DFT results

Crystal & Symmetry & Method & Remark & Alloy formation enthalpy from the Pm-3m parent compounds VRu and CrRu [meV per atom] \\
\hline
VCrRu2 & P4/mmm, #123 & PBEsol+SOC & doubtful: the cell and its end members may not have kept one structure & -26.43 \\